compound	space group	case	functional	remark	result
otherwise clean Si(001)-2×1	-	reaction Cl* + H* → HCl(g) (recombinative desorption) at the two atoms of one dimer (Si-Cl and C-H), 2.36 nm² cell	HSE06-D3(BJ)//r2SCAN+rVV10	not checked against measurements	reaction energy to the separated products 3.19 eV; reaction energy with products still adsorbed 2.93 eV; energy of desorption of the gaseous product 0.26 eV
amorphous In-Ga-Zn oxide (In:Ga:Zn = 4:2:3)	-	O atom (of a hydroxyl; neighbours Zn at 1.93 Å (which has 4 O), Zn at 2.20 Å (4 O), In at 2.37 Å (3 O); H at 0.994 Å; 0.99 Å from the defect) at interstitial H (charge -1; as a hydroxyl; nearest metals Zn at 2.5 Å, Zn at 2.5 Å, In at 2.6 Å, In at 2.9 Å and In at 3.0 Å)	HSE06 on r2SCAN geometries	such values missed their lab check; a learned potential made the glass; it may ionize in a larger cell; metals trap two of the electrons, and in HSE06 such forms are almost never as stable as charge +1	¹⁷O C_Q -4.53 MHz; asymmetry ηQ of the quadrupole coupling tensor 0.30
excess fluorine atom in a-Ti35Al15N50	-	ensemble average over cells	DFT-r2SCAN	not checked against measurements; the glass itself settled at a saddle, which makes this unsure; a most stable site has a host atom moved to another place, and a lower one may have been missed; a learned potential made the glass	zero-point correction to the activation energy of diffusion -0.01 eV
cluster of 2 Au atoms on Ir(111)	-	best structure from the search, no reaction with the substrate	r2SCAN+rVV10	this method missed its lab check	Eb = [n E_adatom/slab − E_cluster/slab − (n − 1) E_slab]/n 0.08 eV; detachment energy of one atom to an isolated adatom 0.16 eV; E_form per atom (vs. bulk metal) 0.29 eV; Eb/n relative to isolated gas-phase atoms (positive = bound) 3.53 eV
interstitial H at the coincidence interface of Si-terminated NiSi2(111) with Ti-terminated TiN(111)	-	0.88 nm² of interface per solute atom, surface cell ratio 7:12, relative rotation 10.9°, residual TiN strain -2.8% / -2.8%	DFT-r2SCAN	not checked against measurements; an idealized interface, with no sites tried inside the TiN; the conductor would break within itself first	interstitial-solute segregation energy to the NiSi2 fracture surface from bulk NiSi2 (negative for favorable segregation) -2.12 eV
amorphous HfO2 surface with an OH density of 6.7 nm⁻²	-	1-hexene adsorbed, 1.19 nm² supercell	transition-state theory on optB88-vdW//r2SCAN+rVV10	not checked against measurements; one patch of a glass that a learned potential made	Arrhenius activation energy of molecular desorption at 250 °C 0.85 eV; 150 °C rate constant for desorption as the intact molecule, as log10(k/s⁻¹) 6.8; 250 °C rate constant for desorption as the intact molecule, as log10(k/s⁻¹) 8.7; 350 °C rate constant for desorption as the intact molecule, as log10(k/s⁻¹) 10.0; 450 °C rate constant for desorption as the intact molecule, as log10(k/s⁻¹) 10.9
amorphous InZnO_x (In/Zn = 1/3)	-	Zn atom (bonded to 5 O; 2.70 Å from the defect) at interstitial H (charge -1; as a hydroxyl; nearest metals Zn at 2.4 Å, Zn at 2.5 Å, Zn at 2.6 Å, Zn at 2.6 Å and Zn at 2.7 Å)	LAK on r2SCAN geometries	such values missed their lab check; a learned potential made the glass; it may ionize in a larger cell; metals trap two of the electrons, and in HSE06 such forms are almost never as stable as charge +1	QCC C_Q for Zn-67 14.3 MHz
Ag	Fm-3m, cubic	H interstitial	PBEsol + defect scattering theory	-	Δρ0/c in the dilute limit 1.85 μΩ cm per at.%
a-InGaZnO4 cooled at a rate of 3 × 10¹² K/s	-	Zn atom (bonded to 4 O at 1.87 to 2.09 Å), defect-free, melt-quenched sample 8	r2SCAN with semicore states	such values missed their lab check; a learned potential made the glass	QCC C_Q for Zn-67 23.6 MHz
Si	Fd-3m, cubic	cleavage through a sheet of interstitial Cu in the (111) plane, 1 Cu per 4 primitive in-plane unit cells (planar density 1.95 × 10¹⁴ cm⁻²), electrically neutral cell, fracture plane between layers initially 2.36 Å apart	PBEsol on rescaled r2SCAN geometries	not checked against measurements; may be of another magnetic state	change in rigid work of separation per Cu atom relative to the pure crystal -0.78 eV; maximum traction under rigid separation (estimated at the r2SCAN peak-traction opening) 19.8 GPa; relative change in cohesive strength vs. the pure crystal (estimated at the r2SCAN peak-stress separation) -7.2 %
short-circuited Pt/BaTiO3/Pt heterostructure (tetragonal P4mm film, all layers (001)-oriented)	-	9 cation planes thick, ending in BaO, fcc Pt strained to fit the film, abrupt single-domain model	r2SCAN+rVV10	not checked against measurements; the film is so thin that its interfaces distort its middle	normal component of the electric field within the film (negative if directed against the polarisation) 1.6 MV/cm
amorphous In-Ga-Zn oxide (In:Ga:Zn = 2:2:1)	-	O atom (bonded to 1 In, 2 Ga and 1 Zn at 1.92 to 2.48 Å), defect-free, quenched sample 7	HSE06 on r2SCAN geometries	such values missed their lab check; a learned potential made the glass	¹⁷O C_Q -2.48 MHz
CoSi2	Fm-3m, cubic	Mn interstitial	RPBE + defect scattering theory	not checked against measurements; the functionals differ widely	Δρ0/c in the dilute limit 8.93 μΩ cm per at.%
SiCl2 adsorbed on Si-terminated Mo3Si(110)	-	-	detailed balance with unit sticking on r2SCAN+rVV10//rev-vdW-DF2	the same calculation in rev-vdW-DF2 missed its lab check on binding energies	desorption rate constant at 200 °C, log10(k/s⁻¹) -10.4; desorption rate constant at 300 °C, log10(k/s⁻¹) -5.6; desorption rate constant at 400 °C, log10(k/s⁻¹) -2.3
freestanding (101)-oriented ZrO2 thin film 8 cation layers thick, cut from the ferroelectric orthorhombic Pca2_1 phase	-	c as the polar axis, 3 O removed from each side per 37 Å² cell, 2 F added for every O removed	LDA on r2SCAN+rVV10 geometries	not checked against measurements	E(parent bulk) − E(monoclinic P21/c bulk) 40.1 meV per cation
gas-phase dissociative electron attachment e⁻ + MeOCH2CH2OMe → CH3OCH2CH2 + OCH3⁻	-	parent molecule: 1,2-dimethoxyethane	CCSD(T)//ωB97X-D3(BJ)	not checked against measurements	thermochemical onset at 0 K 2.07 eV
beta-Si3N4	-	Bi atom occupying a Si lattice site, charge -1, atom: N with 2 Si at 1.70 Å and 1 Bi at 2.18 Å, 1.9 Å from the defect	PBEsol ΔSCF on r2SCAN geometries	such values missed their lab check	N 1s binding energy shift with respect to the corresponding site in the pristine bulk -1.35 eV; N 1s XPS chemical shift vs. the mean of all nitrogen sites in the defect-free crystal -1.25 eV
isolated Al2O3(001) slab of 6 cation layers built from the θ phase (C2/m)	-	11.8 × 2.9 × 5.6 Å cell setting, bare surfaces, lateral lattice parameters relaxed, areas from the unrelaxed slab	r2SCAN+rVV10	not checked against measurements; the film left that phase as it relaxed, and what it became depends on the search; the k-mesh can miss a band edge	IP (average of both sides) 7.28 eV; χ (mean of both faces) 3.25 eV; computed bandgap energy (counting any surface states) 4.03 eV
the gas-phase dissociative ionization e⁻ + RhCp(NH3) → RhCp⁺ + NH3 + 2 e⁻	-	-	ωB97M-V//ωB97X-D3(BJ)	not checked against measurements	thermochemical onset at 0 K 7.55 eV
gas-phase reaction BCl2(OMe) → BHCl2 + HCHO	-	-	r2SCAN-D4//PBE0-D3(BJ)	not checked against measurements	ΔH‡_298K for a single step 271.5 kJ/mol
gas-phase dissociative electron attachment e⁻ + Rh(C5Me5)(CO)2 → Rh(CO)2⁻ + C5Me5	-	-	ωB97M-V//ωB97X-D3(BJ)	not checked against measurements	thermochemical onset at 0 K 1.85 eV
aqueous conversion of [WO3(OH)]⁻ (tetrahedral, singlet) to [WO2(OH)3(H2O)]⁻ (octahedral, singlet)	-	H₂O(l) used to balance the equation	r2SCAN-D4/SMD//B3LYP-D4 with no outer waters	not checked against measurements	ΔG°(25 °C) 26.9 kJ/mol
dissociative ionization of gaseous ZrHCl3 into ZrHCl2 + Cl⁺ + 2 e⁻ by electron impact	-	-	PBE0-D3(BJ)//ωB97X-D3(BJ)	not checked against measurements	thermochemical onset at 0 K 18.03 eV
gas-phase reaction GaMe3 → GaMe2 + Me	-	-	r2SCAN-D4//PBE0-D3(BJ)	not checked against measurements	bond dissociation enthalpy at 298 K 292.7 kJ/mol